Simulation summary

K on Ba's site in BaSr2O3 (P-3m1) (in the growth that favours it most) was studied in r2SCAN with HSE06 band edges (remark: further charges may be stable), where its energy of defect formation with the Fermi level at the gap centre equals -0.75 eV. CuHgIS (Pna21, orthorhombic) was studied in r2SCAN+rVV10, where its magnitude of e²qQ/h at the Hg site equals 524 MHz and its highest zero-field quadrupole resonance frequency of the Hg nuclei equals 263 MHz. InNi9Y2 (Cmmm, orthorhombic) was studied in r2SCAN, where its Curie temperature (Tc) equals 100 K. AlGeLa2 (Amm2, orthorhombic) was studied in r2SCAN, where its plasma frequency equals 2.32 eV, its RMS Fermi velocity equals 3.74 ×10⁵ m/s, its λ × ρ0 equals 37.0 ×10⁻¹⁶ Ω m², its lowest plasma frequency ωp equals 1.69 eV, its Drude plasma energy (maximum over directions) equals 3.15 eV and its figure of merit ρλ along the optimal transport axis equals 22.1 ×10⁻¹⁶ Ω m². YCu2As2O4Te2 (C2/m) was studied in r2SCAN, where its visible light transmittance of a 10 nm film equals 58 %. BCaLa (Cmcm, orthorhombic) was studied in r2SCAN, where its minimum B–B interatomic distance equals 1.72 angstrom, its nearest-neighbour La–B distance equals 2.77 angstrom and its minimum Ca–Ca interatomic distance equals 3.30 angstrom. Within r2SCAN with HSE06 band edges, Cl on the O site (Cl_O) in BaO2Zn (P3121, trigonal) (in the growth that favours it most) (remark: further charges may be stable) is found to have an energy of defect formation with the Fermi level at the gap centre of 0.87 eV. Co6OF11 (Cm) was studied in r2SCAN+U shifted to the HSE06 gap, where its photon energy at which the direct absorption coefficient reaches 10 μm⁻¹ equals 3.38 eV. IrLa6Pt2Rh (R3, rhombohedral) was studied in r2SCAN, where its Vzz(Ir) equals -2.19 ×10²¹ V/m², its asymmetry parameter of the electric field gradient at Ir equals 0.00, its magnitude of e²qQ/h at the Ir site equals 43.3 MHz and its highest zero-field quadrupole resonance frequency of the Ir nuclei equals 21.6 MHz. P-type carriers in ordered W0.75Mo0.25Se2 (P-6m2, hexagonal) was studied in HSE06 + spin-orbit coupling, where its maximum power factor per unit relaxation time (PF/τ) at 300 K equals 8.5 ×10¹⁰ W/(m K² s), its maximum power factor per unit relaxation time (PF/τ) at 600 K equals 20 ×10¹⁰ W/(m K² s) and its maximum power factor per unit relaxation time (PF/τ) at 900 K equals 31 ×10¹⁰ W/(m K² s). Nb on the Sn site (Nb_Sn) in BaF6Sn (R-3, rhombohedral) (in the growth that favours it most) was studied in r2SCAN with HSE06 band edges, where its defect formation energy at the valence band maximum (q = +1) equals -4.96 eV, its defect formation energy at the valence band maximum (q = 0) equals 1.02 eV and its defect formation energy at the valence band maximum (q = -1) equals 7.85 eV. Within r2SCAN+rVV10, Pt(001) on TiO2(110) (rutile structure) (remark: this method failed a lab check: a work of adhesion's change between two substrates) is found to have a work of interfacial separation per unit area of 0.94 J/m^2, an adhesion work (no more than twice the surface energy of the metal) of 0.94 J/m^2 and an equilibrium contact angle of 128 °. AuCu4Sc5 (P4/mmm, tetragonal) was studied in r2SCAN, where its Vzz(Au) equals -11.5 ×10²¹ V/m², its asymmetry parameter of the electric field gradient at Au equals 0.00, its magnitude of e²qQ/h at the Au site equals 152 MHz and its highest zero-field quadrupole resonance frequency of the Au nuclei equals 75.8 MHz. Within r2SCAN, the 189Os Mössbauer resonance in Na2O7Os (P21, monoclinic) is found to have an Os Mössbauer quadrupole coupling constant e²qQ of -32.50 mm/s, a Vzz(Os) of -45.6 ×10²¹ V/m² and an asymmetry parameter of the electric field gradient at Os of 0.56. Within r2SCAN with HSE06 band edges, Cr on the Al site (Cr_Al) in YAG (Al5O12Y3) (Ia-3d, cubic) (site 16a at 0 0 0, in the growth that favours it most) is found to have an energy of defect formation with the Fermi level at the gap centre of 0.03 eV. Within r2SCAN+rVV10 with HSE06 band edges, the GeBi2Te4/WSe2 vdW heterojunction is found to have a conduction band discontinuity ΔEc (positive if higher in the top layer) of -1.244 eV.